{"formula": "AuCu2InSn4", "sg": "P-3m1, trigonal", "case": "Pd_{Cu} defect, substituted fraction x = 1/8", "xc": "vdW-DF-cx", "mean density of states in a window of roughly ±0.4 eV centred on E_F [states/eV per atom]": 0.415}
{"formula": "Y5ScPt6", "sg": "C2/m", "case": "neutral Pt vacancy (next to 6 Pt, 1 Sc and 7 Y), 24-atom cell", "xc": "vdW-DF-C09", "mean density of states in a window of roughly ±0.4 eV centred on E_F [states/eV per atom]": 0.615}
{"formula": "CoNi2Cu2Al5", "sg": "P4mm, tetragonal", "case": "In_{Al} defect (next to 6 Al, 4 Co and 4 Cu), substituted fraction x = 1/20", "xc": "PBEsol", "mean density of states in a window of roughly ±0.4 eV centred on E_F [states/eV per atom]": 0.364, "spin polarisation in the vicinity of the Fermi level [%]": 1.37, "largest atomic spin magnetic moment [μ_B]": 0.451}
{"formula": "ZrPd9Au2", "sg": "P4/mmm", "case": "Cu substituting for Au, 1 in 4", "xc": "BLYP", "mean density of states in a window of roughly ±0.4 eV centred on E_F [states/eV per atom]": 0.843}
{"formula": "PtNi3CuAl3", "sg": "P4mm, tetragonal", "case": "Pd_{Pt} defect, substituted fraction x = 1/4", "xc": "HSE06", "mean density of states in a window of roughly ±0.4 eV centred on E_F [states/eV per atom]": 0.280}
{"formula": "TiVO4", "sg": "Pnc2", "xc": "HSE06", "mean density of states in a window of roughly ±0.4 eV centred on E_F [states/eV per atom]": 0.000, "largest atomic spin magnetic moment [μ_B]": 0.863}
{"formula": "Nb9Mo7", "sg": "Pm-3m, cubic", "case": "Hf_{Nb} defect (next to 7 Mo and 1 Nb), substituted fraction x = 1/18", "xc": "r2SCAN", "mean density of states in a window of roughly ±0.4 eV centred on E_F [states/eV per atom]": 0.828}
{"formula": "BaV2P2", "sg": "I4/mmm, tetragonal", "case": "As_{P} defect, substituted fraction x = 1/10", "xc": "r2SCAN", "mean density of states in a window of roughly ±0.4 eV centred on E_F [states/eV per atom]": 0.645}
{"formula": "AsP", "sg": "R-3m, rhombohedral", "case": "Te_{P} defect, substituted fraction x = 1/26", "xc": "r2SCAN+rVV10", "mean density of states in a window of roughly ±0.4 eV centred on E_F [states/eV per atom]": 0.212}
{"formula": "BaMg2AuZn", "sg": "I4mm, tetragonal", "case": "Ba_{Mg} (q = 0) defect, 25-atom host supercell", "xc": "PBEsol", "mean density of states in a window of roughly ±0.4 eV centred on E_F [states/eV per atom]": 0.648}
{"formula": "TaNb2WC3", "sg": "R3m, rhombohedral", "xc": "LDA", "mean density of states in a window of roughly ±0.4 eV centred on E_F [states/eV per atom]": 0.443}
{"formula": "NbW2S5Te", "case": "sheet", "xc": "HISS+SOC", "mean density of states in a window of roughly ±0.4 eV centred on E_F [states/eV per atom]": 0.208}
{"formula": "Ba7Al4Ge9", "sg": "Fmm2, orthorhombic", "case": "V_{Ba} (q = 0) defect (13-fold site), 40-atom host supercell", "xc": "r2SCAN+SOC", "mean density of states in a window of roughly ±0.4 eV centred on E_F [states/eV per atom]": 0.276}
{"formula": "CaIr2Sn2", "sg": "P4/nmm, tetragonal", "case": "V_{Ir} (q = 0) defect (4-fold site), 30-atom host supercell", "xc": "r2SCAN+SOC", "mean density of states in a window of roughly ±0.4 eV centred on E_F [states/eV per atom]": 0.484}
{"formula": "Pt2In3", "sg": "P-3m1, trigonal", "case": "Tl_{In} defect (11-fold site), substituted fraction x = 1/18", "xc": "optB88-vdW", "mean density of states in a window of roughly ±0.4 eV centred on E_F [states/eV per atom]": 0.281}
{"formula": "InGeGaTe3", "sg": "P3m1, trigonal", "case": "Zn_{Ga} defect, substituted fraction x = 1/4", "xc": "HSEsol", "mean density of states in a window of roughly ±0.4 eV centred on E_F [states/eV per atom]": 0.307}
{"formula": "Nb3Mo", "sg": "P4/mmm, tetragonal", "case": "V_{Nb} (q = 0) defect (next to 4 Mo and 4 Nb), 32-atom host supercell", "xc": "PBEsol", "mean density of states in a window of roughly ±0.4 eV centred on E_F [states/eV per atom]": 1.052}
{"formula": "CrPt5As", "sg": "P4/mmm, tetragonal", "case": "Au_{Pt} defect (12-fold site), substituted fraction x = 1/20", "xc": "SOGGA", "mean density of states in a window of roughly ±0.4 eV centred on E_F [states/eV per atom]": 0.748, "spin polarisation in the vicinity of the Fermi level [%]": 67.17, "net spin magnetization integrated over the cell [μ_B]": 13.48, "largest atomic spin magnetic moment [μ_B]": 2.976}
{"formula": "Mn5Co6Ge", "sg": "Immm", "case": "neutral Ge-on-Mn antisite (site 2 of 3), 24-atom cell", "xc": "PBEsol", "mean density of states in a window of roughly ±0.4 eV centred on E_F [states/eV per atom]": 0.590, "spin polarisation in the vicinity of the Fermi level [%]": 75.59, "net spin magnetization integrated over the cell [μ_B]": 38.99, "largest atomic spin magnetic moment [μ_B]": 2.864}
{"formula": "Ti2NbMn3", "sg": "P4/mmm", "case": "Ta substituting for Ti, 1 in 8", "xc": "rev-vdW-DF2", "mean density of states in a window of roughly ±0.4 eV centred on E_F [states/eV per atom]": 0.882, "spin polarisation in the vicinity of the Fermi level [%]": -29.79, "net spin magnetization integrated over the cell [μ_B]": 4.339, "largest atomic spin magnetic moment [μ_B]": 1.215}
{"formula": "RhPt5Zn6", "sg": "P2/m, monoclinic", "xc": "r2SCAN", "mean density of states in a window of roughly ±0.4 eV centred on E_F [states/eV per atom]": 0.266}
{"formula": "Ag4Zn3", "sg": "I4/mmm, tetragonal", "xc": "PBEsol", "remark": "doubtful", "mean density of states in a window of roughly ±0.4 eV centred on E_F [states/eV per atom]": 0.279}
{"formula": "Pd3NiSi4", "sg": "Pm, monoclinic", "case": "Ni_{Pd} (q = 0) defect (site 3 of 3), 32-atom host supercell", "xc": "MGGAC", "mean density of states in a window of roughly ±0.4 eV centred on E_F [states/eV per atom]": 0.286}
{"formula": "6H-BaFeO3", "sg": "P63/mmc", "case": "Na substituting for Ba (site 2 of 2), 1 in 6", "xc": "r2SCAN+rVV10", "mean density of states in a window of roughly ±0.4 eV centred on E_F [states/eV per atom]": 0.171, "spin polarisation in the vicinity of the Fermi level [%]": -90.37, "net spin magnetization integrated over the cell [μ_B]": 21, "largest atomic spin magnetic moment [μ_B]": 3.777}
{"formula": "VPd3", "sg": "Pm-3m", "case": "Mo substituting for V, 25% Mo", "xc": "HSE06", "remark": "doubtful: the average over energy may be far from the value at the Fermi level itself, and can even change the other way", "mean density of states in a window of roughly ±0.4 eV centred on E_F [states/eV per atom]": 0.374, "spin polarisation in the vicinity of the Fermi level [%]": 29.47}
{"formula": "Ba2PtSi", "sg": "Amm2", "case": "Ge substituting for Si, 1 in 8", "xc": "HSE06", "mean density of states in a window of roughly ±0.4 eV centred on E_F [states/eV per atom]": 0.437}
{"formula": "Ba6RhPd", "sg": "C2/m, monoclinic", "xc": "r2SCAN+SOC", "mean density of states in a window of roughly ±0.4 eV centred on E_F [states/eV per atom]": 0.741}
{"formula": "cubic Nb3Sn", "case": "Zn_{Sn} defect, substituted fraction x = 1/8", "xc": "r2SCAN", "remark": "doubtful: the average over energy may be far from the value at the Fermi level itself, and can even change the other way", "mean density of states in a window of roughly ±0.4 eV centred on E_F [states/eV per atom]": 1.131}
{"formula": "TiCu3S4", "sg": "P-43m, cubic", "case": "Cu_{i} (q = 0) defect, 32-atom host supercell", "xc": "PBEsol", "mean density of states in a window of roughly ±0.4 eV centred on E_F [states/eV per atom]": 0.648}
{"formula": "La2Y4Sn3O2", "sg": "I4/mmm, tetragonal", "case": "V_{O} (q = 0) defect, 33-atom host supercell", "xc": "WC", "remark": "doubtful: the average over energy may be far from the value at the Fermi level itself, and can even change the other way", "mean density of states in a window of roughly ±0.4 eV centred on E_F [states/eV per atom]": 0.638}
{"formula": "Nb3Rh", "sg": "Pm-3n, cubic", "case": "Ti_{Nb} defect, substituted fraction x = 1/24", "xc": "N12", "mean density of states in a window of roughly ±0.4 eV centred on E_F [states/eV per atom]": 0.914}
{"formula": "VAl2", "sg": "Fddd, orthorhombic", "xc": "PBEsol", "remark": "doubtful: it relaxed to a cell whose proportions differ from the given one's by over 8%", "mean density of states in a window of roughly ±0.4 eV centred on E_F [states/eV per atom]": 0.682}